First-principles data

Task: estimate the r2SCAN+rVV10 result for the band of the Si-O stretch of OH bonded to Si (one mode per cell) at the reacting site after the step O-H* + SiMe3Cl → O-SiMe2Cl* + CH4 on amorphous SiO2 with 4.1 OH per nm² (1.5 nm² cell) (remark: not checked against measurements; one small patch, and a learned potential made the glass; the product may have lower forms; less sure, as it couples to atoms that were held).
Answer: integrated IR absorption intensity per cell, polarised along the surface normal 51 km/mol